First-principles data

* Si(100)-(2×1), with one H on each dimer atom, reaction PH2(tBu) → PH2* + tBu* (opening one of the surface's Si-Si bonds; PH2(tBu) = (tert-butyl)phosphine), 1.18 nm² cell: optB88-vdW//r2SCAN+rVV10 (remark: r2SCAN+rVV10 missed its lab check on barriers) ΔE‡ (from the adsorbed state) 2.07 eV, transition-state energy referenced to the reactants at infinite separation 1.62 eV
* Mg solutes at the coherent Σ3 (112) twin, tilt axis [1-10], in bcc Mo, solute coverage 1.37 atoms/nm²: DFT (r2SCAN) (remark: this method missed its lab check; the solute's site lies off the boundary plane) minimum segregation energy over all sites, relative to the most stable bulk Mo site (negative if bound) -0.02 eV